crystal; system; method; remark; result
the reaction AlH(CH3)2* → AlH(CH3)* + CH3* on Al/Sc-terminated Al3Sc(111) precovered with 3.0 (Cp) per nm²; 2.03 nm² cell; harmonic transition-state theory on optB88-vdW//rev-vdW-DF2; "the same calculation in rev-vdW-DF2 missed its lab check on clean surfaces' barriers; the surface itself rearranges; may include a further rebuilding of the surface"; "log10 of the forward rate constant in s⁻¹ at 200 °C 3.7; log10 of the forward rate constant in s⁻¹ at 300 °C 5.2; log10 of the forward rate constant in s⁻¹ at 400 °C 6.2; lg(k_rev/s⁻¹) at 300 °C, site-normalised, unit coverages 4.1; log₁₀ of the reaction probability per gas-surface collision at 300 °C, without blocking by the layer -1.3"
hydrogen transfer from adsorbed SiHI2 to the Si-terminated HfSi(210) surface (b < c < a setting) to form adsorbed SiI2; -; harmonic transition-state theory on RPBE//rev-vdW-DF2; an adsorbate has partly split; "log10 of the forward rate constant in s⁻¹ at 200 °C 8.7; log10 of the forward rate constant in s⁻¹ at 300 °C 9.6; log10 of the forward rate constant in s⁻¹ at 400 °C 10.2"
the reaction SiH2I2* → SiH2I* + I* on Si-terminated tetragonal MoSi2(112) precovered with 3.6 (Cp) per nm²; 1.65 nm² cell; harmonic transition-state theory on rev-vdW-DF2; "this method missed its lab check on clean surfaces' barriers; the layer rearranges into a higher form than its reference, and a lower one may exist; the search may have missed a lower arrangement of the layer"; "log10 of the forward rate constant in s⁻¹ at 200 °C 0.9; log10 of the forward rate constant in s⁻¹ at 300 °C 2.9; log10 of the forward rate constant in s⁻¹ at 400 °C 4.3; lg(k_rev/s⁻¹) at 300 °C, site-normalised, unit coverages 4.3; log₁₀ of the reaction probability per gas-surface collision at 300 °C, without blocking by the layer -10.7"
Si2H6* dissociation to SiH3SiH2* and H* on the Ni/Si-terminated NiSi(111) surface at a preadsorbed Cl coverage of 6.9 nm⁻²; in-plane cell area 1.16 nm²; harmonic transition-state theory on RPBE//rev-vdW-DF2; "the surface itself rearranges; the reactant is unbound in this method, so this means little"; "log10 of the forward rate constant in s⁻¹ at 200 °C 9.5; log10 of the forward rate constant in s⁻¹ at 300 °C 9.9; log10 of the forward rate constant in s⁻¹ at 400 °C 10.2"
reaction Rh(acac)(cod)* → Rh(acac)* + cod* on Rh(111) precovered with 5.1 O per nm²; 1.57 nm² cell, acac: acetylacetonate, cod: 1,5-cyclooctadiene; harmonic transition-state theory on optB88-vdW//rev-vdW-DF2; "the same calculation in rev-vdW-DF2 missed its lab check on clean surfaces' barriers; the barrier may be far too high, as the path may not begin at the reactant's lowest pose; only an estimate, as no saddle converged; may be too fast, as any rise to the separated fragments isn't counted"; "log10 of the forward rate constant in s⁻¹ at 200 °C -6.1; log10 of the forward rate constant in s⁻¹ at 300 °C -2.6; log10 of the forward rate constant in s⁻¹ at 400 °C -0.1"
splitting of surface-bound CH3OH into surface-bound CH3O and H on the iridium (111) surface already carrying 1.9 cyclopentadienyl ligands per square nanometer; in-plane cell area 1.61 nm²; harmonic transition-state theory on optB88-vdW//rev-vdW-DF2; "the same calculation in rev-vdW-DF2 missed its lab check on clean surfaces' barriers; the layer has a lower arrangement that the search missed"; "log10 of the forward rate constant in s⁻¹ at 200 °C 6.0; log10 of the forward rate constant in s⁻¹ at 300 °C 6.9; log10 of the forward rate constant in s⁻¹ at 400 °C 7.6; lg(k_rev/s⁻¹) at 300 °C, site-normalised, unit coverages 7.2"
the reaction SiH2I2* → SiH2I* + I* on Ni-terminated δ-Ni2Si(100) (axes b < a < c) precovered with 5.7 I per nm²; 1.05 nm² cell; harmonic transition-state theory on optB88-vdW//rev-vdW-DF2; "the same calculation in rev-vdW-DF2 missed its lab check on clean surfaces' barriers; an adsorbed state may be short-lived; a lower path, on which other bonds change too, may exist"; "log10 of the forward rate constant in s⁻¹ at 200 °C 1.5; log10 of the forward rate constant in s⁻¹ at 300 °C 3.4; log10 of the forward rate constant in s⁻¹ at 400 °C 4.8; lg(k_rev/s⁻¹) at 300 °C, site-normalised, unit coverages 3.8"
RuH2(PF3)(ads) → RuH2(ads) + PF3(ads) on mixed-terminated (Al/Ru) RuAl(110); -; harmonic transition-state theory on optB88-vdW//rev-vdW-DF2; "the same calculation in rev-vdW-DF2 missed its lab check on barriers; a ligand is bound by another atom than usual; the saddle has no imaginary mode on a rigid slab"; "log10 of the forward rate constant in s⁻¹ at 200 °C 11.9; log10 of the forward rate constant in s⁻¹ at 300 °C 12.1; log10 of the forward rate constant in s⁻¹ at 400 °C 12.2"
the reaction Ru(cymene)(chd)* + O* → Ru(cyclo[C(C(CH3)2)CHCHC(CH3)CHCH])(chd)* + OH* on Ru(0001) precovered with 5.0 O per nm²; 1.59 nm² cell, chd: 1,3-cyclohexadiene, cymene: p-cymene; harmonic transition-state theory on RPBE//rev-vdW-DF2; may be too fast, as any rise to the separated fragments isn't counted; "log10 of the forward rate constant in s⁻¹ at 200 °C, per site at unit coverages -12.0; log10 of the forward rate constant in s⁻¹ at 300 °C, per site at unit coverages -7.5; log10 of the forward rate constant in s⁻¹ at 400 °C, per site at unit coverages -4.4"
the reaction Al(CH3CH(CH2)CH3)(acac)* → Al(CH3CH(CH2)CH3)* + acac* on Al-terminated NiAl(100); acac: acetylacetonate; harmonic transition-state theory on RPBE//rev-vdW-DF2; -; "log10 of the forward rate constant in s⁻¹ at 200 °C 5.5; log10 of the forward rate constant in s⁻¹ at 300 °C 6.9; log10 of the forward rate constant in s⁻¹ at 400 °C 7.9; lg(k_rev/s⁻¹) at 300 °C, site-normalised, unit coverages 4.7"
reaction Co(iPr-amd)2* → Co(CH3CH(CH2)NC(CH3)NCH(CH3)CH3)(iPr-amd)* + H* on Co/Si-terminated CoSi(100) precovered with 0.6 iPr-amd per nm²; 1.56 nm² cell, iPr-amd: N,N'-diisopropylacetamidinate; harmonic transition-state theory on RPBE//rev-vdW-DF2; "an adsorbed state may be short-lived; the barrier may be far too high, as the path may not begin at the reactant's lowest pose; may be too fast, as any rise to the separated fragments isn't counted; may be bound too weakly, as this method favours another spin; the reactant is unbound in this method, so this means little"; "log10 of the forward rate constant in s⁻¹ at 200 °C -7.8; log10 of the forward rate constant in s⁻¹ at 300 °C -4.4; log10 of the forward rate constant in s⁻¹ at 400 °C -2.0"
the reaction NH3* + O* → NH2* + OH* on Si-terminated Mo5Si3(110); -; harmonic transition-state theory on rev-vdW-DF2; "this method missed its lab check on barriers; the barrier may be too low, as DFT didn't follow the whole path"; "log10 of the forward rate constant in s⁻¹ at 200 °C, per site at unit coverages 3.6; log10 of the forward rate constant in s⁻¹ at 300 °C, per site at unit coverages 5.0; log10 of the forward rate constant in s⁻¹ at 400 °C, per site at unit coverages 6.0; lg(k_rev/s⁻¹) at 300 °C, site-normalised, unit coverages 4.6"
dissociation of Al(CH3)3* into Al(CH3)2* and CH3* on the Al/Rh-terminated RhAl(110) surface precovered with 15.8 Rh atoms per nm²; in-plane cell area 1.01 nm²; harmonic transition-state theory on rev-vdW-DF2; "this method missed its lab check on clean surfaces' barriers; a bond is so stretched that an adsorbate may be little more than its pieces; an adsorbed state may be short-lived; it may split as it lands; only an estimate, as no saddle converged; further bonds break past the saddle"; "log10 of the forward rate constant in s⁻¹ at 200 °C 11.6; log10 of the forward rate constant in s⁻¹ at 300 °C 11.8; log10 of the forward rate constant in s⁻¹ at 400 °C 11.9"
Si2H6* + Br* → SiH3SiH2* + HBr* step on Si-terminated TaSi2(10-12) bearing a Br precoverage of 7.9 atoms per nm²; in-plane cell area 1.53 nm²; harmonic transition-state theory on optB88-vdW//rev-vdW-DF2; "the same calculation in rev-vdW-DF2 missed its lab check on clean surfaces' barriers; the surface itself rearranges; it may split as it lands; the layer rearranges into a higher form than its reference, and a lower one may exist; an adsorbed state may be short-lived; the layer has a lower arrangement that the search missed; the barrier may be too high, as the path starts above the reactants' lowest state; may include a further rebuilding of the surface"; "log10 of the forward rate constant in s⁻¹ at 200 °C, per site at unit coverages -7.8; log10 of the forward rate constant in s⁻¹ at 300 °C, per site at unit coverages -4.5; log10 of the forward rate constant in s⁻¹ at 400 °C, per site at unit coverages -2.2"
SiI3OCH(CH3)2(ads) → CH3CH(CH3)O(ads) + SiI3(ads) on mixed-terminated (Si/Ti) Ti5Si3(0001); -; harmonic transition-state theory on r2SCAN+rVV10//rev-vdW-DF2; "the same calculation in rev-vdW-DF2 missed its lab check on barriers; run without spin, with rev-vdW-DF2's change with spin added; the program warned about an electronic state; an adsorbate has partly split; it probably has a faster way to split; further bonds break past the saddle"; "log10 of the forward rate constant in s⁻¹ at 200 °C 6.1; log10 of the forward rate constant in s⁻¹ at 300 °C 7.3; log10 of the forward rate constant in s⁻¹ at 400 °C 8.2"
IrCl(CO)3* → IrCl(CO)2* + CO* over IrAl(110) terminated by Al and Ir, CH3 precoverage 5.9 nm⁻²; in-plane cell area 1.02 nm²; harmonic transition-state theory on RPBE//rev-vdW-DF2; may be too fast, as any rise to the separated fragments isn't counted; "log10 of the forward rate constant in s⁻¹ at 200 °C 8.3; log10 of the forward rate constant in s⁻¹ at 300 °C 9.0; log10 of the forward rate constant in s⁻¹ at 400 °C 9.6; log₁₀ of the reaction probability per gas-surface collision at 300 °C, without blocking by the layer -8.5"
the reaction NiI2* → NiI* + I* on Al-terminated Ni2Al3(10-11); -; harmonic transition-state theory on RPBE//rev-vdW-DF2; -; "log10 of the forward rate constant in s⁻¹ at 200 °C 12.0; log10 of the forward rate constant in s⁻¹ at 300 °C 12.0; log10 of the forward rate constant in s⁻¹ at 400 °C 12.1; lg(k_rev/s⁻¹) at 300 °C, site-normalised, unit coverages 10.7"
reaction H2* + Cl* → HCl* + H* on Si-terminated CoSi2(111) precovered with 9.9 Cl per nm²; in-plane cell area 1.12 nm²; harmonic transition-state theory on RPBE//rev-vdW-DF2; "the surface itself rearranges; the layer rearranges into a lower form than its reference; the layer has a lower arrangement that the search missed; the barrier may be too high, as the path starts above the reactants' lowest state; may include a further rebuilding of the surface"; "log10 of the forward rate constant in s⁻¹ at 200 °C, per site at unit coverages -16.1; log10 of the forward rate constant in s⁻¹ at 300 °C, per site at unit coverages -11.5; log10 of the forward rate constant in s⁻¹ at 400 °C, per site at unit coverages -8.3; lg(k_rev/s⁻¹) at 300 °C, site-normalised, unit coverages -14.3"
adsorbed Ni(CH2CHCH2)2 splitting into adsorbed Ni(CH2CHCH2) and adsorbed CH2CHCH2 on the Si-terminated (111) facet of NiSi2, precovered with 5.2 CH3 nm⁻²; in-plane cell area 1.15 nm²; harmonic transition-state theory on RPBE//rev-vdW-DF2; "the barrier may be too high, as the path starts above the reactants' lowest state; the saddle has no imaginary mode on a rigid slab; may be too fast, as any rise to the separated fragments isn't counted; the reactant is unbound in this method, so this means little"; "log10 of the forward rate constant in s⁻¹ at 200 °C 9.5; log10 of the forward rate constant in s⁻¹ at 300 °C 10.2; log10 of the forward rate constant in s⁻¹ at 400 °C 10.7"
reaction MoO(Cp)* → MoO* + (Cp)* on Mo(321); -; harmonic transition-state theory on rev-vdW-DF2; "this method missed its lab check on barriers; an adsorbate's ring lies on the surface, and has nearly left its metal"; "log10 of the forward rate constant in s⁻¹ at 200 °C 8.1; log10 of the forward rate constant in s⁻¹ at 300 °C 8.9; log10 of the forward rate constant in s⁻¹ at 400 °C 9.5"
reaction Zr(CH3)2Cp2* + H* → Zr(CH3)Cp2* + CH4* on Al-terminated D023-ZrAl3(110); -; harmonic transition-state theory on rev-vdW-DF2; "this method missed its lab check on barriers; the barrier may be far too high, as the path may not begin at the reactant's lowest pose"; "log10 of the forward rate constant in s⁻¹ at 200 °C, per site at unit coverages 4.0; log10 of the forward rate constant in s⁻¹ at 300 °C, per site at unit coverages 5.5; log10 of the forward rate constant in s⁻¹ at 400 °C, per site at unit coverages 6.5; lg(k_rev/s⁻¹) at 300 °C, site-normalised, unit coverages -4.4"
the reaction SiHCl3* → SiHCl2* + Cl* on Si-terminated NbSi2(10-12) precovered with 13.7 Si per nm²; 1.53 nm² cell; harmonic transition-state theory on rev-vdW-DF2; "this method missed its lab check on clean surfaces' barriers; the layer has a lower arrangement that the search missed"; "log10 of the forward rate constant in s⁻¹ at 200 °C 3.8; log10 of the forward rate constant in s⁻¹ at 300 °C 5.3; log10 of the forward rate constant in s⁻¹ at 400 °C 6.3; log10 of the reactive sticking coefficient at 300 °C -6.7"